Simulation summary

Q: What does DD-r2SCAN give for N on O's site in rutile GeO2 (P42/mnm) (net spin 1 μB at charge 0 and 0 μB at charge -1) (remark: such values missed their lab check)?
A: The emission width at 0 K (hole capture at charge -1) is 0.65 eV.

Q: What does binary-encounter-Bethe (BEB) theory on G0W0 levels//ωB97X-D3(BJ) give for gaseous SiH(NMe2) (name: (dimethylamido)hydridosilicon) (remark: not checked against measurements)?
A: The electron energy at the peak of the ionization cross section is 66 eV.

Task: estimate the transition-state theory on rev-vdW-DF2//r2SCAN+rVV10 result for the reaction H2(g) + CH3* → H* + CH4(g) (exchange with a surface group; the molecule's H atom bonds to the surface group's C atom, and the rest of the molecule stays on the surface) at a surface In atom on otherwise clean InP(111)A-2×2 (a neighbouring P bears H, 1.80 nm² cell) (remark: not checked against measurements).
Answer: log10 of the rate of crossing the barrier in s⁻¹ (from the gas at 1 Torr, per free site, 400 °C) -5.9, log10 of the rate of crossing the barrier in s⁻¹ (from the gas at 1 Torr, per free site, 550 °C) -4.2 and log10 of the rate of crossing the barrier in s⁻¹ (from the gas at 1 Torr, per free site, 700 °C) -3.1

Q: What does DFT (r2SCAN) give for cleavage through a sheet of Re on Rh sites in the (111) plane of Rh (Fm-3m) (4.0 Re per nm² or 1 per 4 primitive cells of the plane, neutral cell, cut between atomic planes 2.19 Å apart) (remark: r2SCAN probably overstates the clean faces' magnetism)?
A: The rigid separation energy (rigidly separated, far apart) is 5.034 J/m².

Q: What does DFT (PBEsol) give for Sn substituting for W at the (112)[1-10] symmetric tilt grain boundary in C11b WSi2 (one solute atom per 0.82 nm²) (remark: not checked against measurements)?
A: The Rice-Wang change in the work of separation per solute atom (negative if embrittling) (solute at its most stable site on either fracture surface) is -3.42 eV.

Q: What does PBEsol on r2SCAN+rVV10 geometries give for a free-standing (010) film of 6 cation layers cut from polar orthorhombic (Pca21) Hf0.5Zr0.5O2 (polar axis c, Hf and Zr in alternate planes, with 2 × (O added as a peroxide) on each face per 27 Å² cell) (remark: not checked against measurements)?
A: The magnitude of the difference between its faces' vacuum levels is 1.04 eV.

Task: estimate the PBEsol on r2SCAN geometries result for the recoil ejection of AlF from the surface of AlN(0001), with NH2 on three in four of the top Al atoms and NH3 on the rest, then modified (NH2 replaced by F: 1.0 per nm²) (whole AlF group kicked along the outward surface normal, 3 Al–N bonds to the surface, group's Al atom 2.52 Å below the topmost atom, 1.00 nm² cell, 0 K) (remark: not checked against measurements).
Answer: frozen-atom removal energy (to take neutral AlF far away with every atom frozen) 9.73 eV

Task: estimate the hybrid DFT (HSE06) result for the nitrogen–hydrogen complex (N(O)–H(i)) in θ-alumina (charge +1, spin 1/2, on the O site with 3 Al at a mean 1.79 Å, about C1 symmetry, nucleus: Al with 3 O at 1.75 to 1.79 Å and 1 N at 1.83 Å, 1.83 Å from the atom with the most spin) (remark: this charge is never the stable one; the isotropic part lacks core polarization).
Answer: isotropic ²⁷Al hyperfine coupling a -33.3 MHz and axial ²⁷Al hyperfine coupling b (A∥ = a + 2b) -0.80 MHz

Task: estimate the ωB97X-D3(BJ) result for the transition state of the gas-phase ligand exchange Rh(EtCp)(CO)2 + AlH3 → RhH(CO)2 + AlH2(EtCp) (singlet path, step 2 of 2).
Answer: Rh-C distance (bond that the reaction breaks) 2.36 Å, Rh-C Mayer bond order (bond that the reaction breaks) 0.67, Al-H distance (bond that the reaction breaks) 1.80 Å, Al-H Mayer bond order (bond that the reaction breaks) 0.40, Rh-H distance (bond that the reaction forms) 1.69 Å and Rh-H Mayer bond order (bond that the reaction forms) 0.51

Q: What does hybrid DFT (HSE06) give for Ca on Ga's site next to P on N's site in wurtzite GaN (P63mc) (in its lowest form at each charge) (remark: the pair may not be bound; a charge isn't stable at this strain; not checked against measurements)?
A: The transition level above the valence band top at -2% biaxial strain in the (001) plane (0/-1) is 0.874 eV and the transition level above the valence band top at -1% strain under uniaxial stress along [100] in the most favourable orientation (0/-1) is 1.028 eV.

Task: estimate the DFT (r2SCAN) result for an O atom (bonded to 2 Ga and 1 Zn; 1.62 Å from the defect) at interstitial H (charge +1; as a hydroxyl; nearest metals Ga at 2.4 Å, Ga at 2.4 Å, Ga at 2.6 Å, Zn at 2.7 Å and Zn at 3.1 Å) in amorphous gallium zinc oxide with an atomic Ga:Zn ratio of 5:1 (remark: not checked against measurements; a learned potential made the glass; without the cell's charged background, about 0.2 eV higher per unit of positive charge; with the core hole its sign may differ).
Answer: initial-state O 1s binding-energy shift (relative to its element's mean in the defect-free film) -0.06 eV and initial-state O 1s binding-energy shift (relative to the same atom without the defect) 0.58 eV

Q: What does DFT (r2SCAN) give for an In atom (bonded to 5 O; 3.76 Å from the defect) at an O vacancy holding one H (charge +1; as H on metal; the missing O was bonded to 2 In and 2 Zn; nearest metals Zn at 1.8 Å, Zn at 2.0 Å, In at 2.1 Å, In at 3.0 Å and In at 3.7 Å) in amorphous In-Zn oxide (In:Zn = 2:1) (remark: such values missed their lab check, which had only other elements; a learned potential made the glass; includes a lasting rearrangement of the glass)?
A: The quadrupole coupling C_Q of ¹¹⁵In is 127 MHz and the field-gradient asymmetry η is 0.72.

Task: estimate the DFT (r2SCAN) result for an O atom (bonded to 4 In; 2.83 Å from the defect) at interstitial H (charge -1; as H on metal; nearest metals In at 1.9 Å, In at 2.0 Å, Ga at 2.7 Å, In at 3.2 Å and In at 3.2 Å) in amorphous indium gallium oxide with an atomic In:Ga ratio of 3:1 (remark: such values missed their lab check; a learned potential made the glass; usually not the lowest form at this charge; includes a lasting rearrangement of the glass).
Answer: quadrupole coupling C_Q of ¹⁷O -0.93 MHz and field-gradient asymmetry η 0.65

Q: What does DFT (r2SCAN) give for osmium on the iridium site (Os(Ir)) in IrSi (iridium monosilicide) (Pnma) (Δμi ≤ 0 and vacancy E_f ≥ 0 as the only bounds on the rich limits, no limits from other compounds) (remark: not checked against measurements)?
A: The solution energy (Ir-rich, Os from bulk Os) is 0.95 eV and the solution energy (Si-rich, Os from bulk Os) is -0.51 eV.

Q: What does DFT (PBEsol) give for the band of the antisymmetric C-H stretch of CH3 bonded to Si (6 modes per cell) at the reacting site before the step O-SiMe3* + ZnEt2 → O-ZnEt* + SiMe3Et (earlier: SiMe3(NMe2) binds at O-H and loses NMe2 as HNMe2) on hydroxylated α-cristobalite SiO2(101) (single silanols, 4.9 OH/nm²) (cell area 1.6 nm²) (remark: not checked against measurements; rough, from few k-points)?
A: The infrared intensity (per cell, summed over both in-plane directions) is 15 km/mol.

Q: What does RPBE give for a single Al adatom at an A step (with a square microfacet), with Sb in every second site of its edge, of Al(111) (remark: the adatom is metastable, as it's lower once it enters or rearranges the surface; the added element's arrangement is assumed)?
A: The energy at the step's foot relative to the terrace is -0.408 eV.